DFT results

Calculations on CdZn3S2Te2 (space group Cmm2) (+2% biaxial strain in the (010) plane, other dimensions held) with Stillinger-Weber (force field) yield a strain-induced change in total energy of 10.12 meV per atom and an avg. in-plane stress (+ = tension) of 3.098 GPa.